{"formula": "Cs3Mo2Br9", "sg": "P63/mmc", "xc": "r2SCAN+U+rVV10", "root-mean-square displacement of cesium along the c axis at 298 K [angstrom]": 0.176, "square root of the mean-square displacement (MSD) of Cs along an axis normal to c at 298 K [angstrom]": 0.165, "root-mean-square displacement of molybdenum along the c axis at 298 K [angstrom]": 0.134, "square root of the mean-square displacement (MSD) of Mo along an axis normal to c at 298 K [angstrom]": 0.122, "root-mean-square displacement of bromine along the c axis at 298 K [angstrom]": 0.159, "square root of the mean-square displacement (MSD) of Br along an axis normal to c at 298 K [angstrom]": 0.151}
{"formula": "Ho3GaS6", "sg": "Cmc21", "xc": "DFT (r2SCAN)", "u_rms(S) along a at 298 K [angstrom]": 0.088, "S rms displacement from equilibrium along b, ⟨u_b²⟩^(1/2), at 298 K [angstrom]": 0.091, "root-mean-square displacement of sulfur along the c axis at 298 K [angstrom]": 0.089}
{"formula": "MnGeS3", "sg": "P21/c", "xc": "r2SCAN+rVV10", "u_rms(S) along a at 298 K [angstrom]": 0.130, "S rms displacement from equilibrium along b, ⟨u_b²⟩^(1/2), at 298 K [angstrom]": 0.157, "root-mean-square displacement of sulfur along the c axis at 298 K [angstrom]": 0.113}
{"formula": "AgGaTeSe", "sg": "Cc", "xc": "r2SCAN+rVV10", "u_rms(Ag) along a at 298 K [angstrom]": 0.178, "Ag rms displacement from equilibrium along b, ⟨u_b²⟩^(1/2), at 298 K [angstrom]": 0.183, "root-mean-square displacement of silver along the c axis at 298 K [angstrom]": 0.179, "u_rms(Ga) along a at 298 K [angstrom]": 0.124, "Ga rms displacement from equilibrium along b, ⟨u_b²⟩^(1/2), at 298 K [angstrom]": 0.125, "root-mean-square displacement of gallium along the c axis at 298 K [angstrom]": 0.122}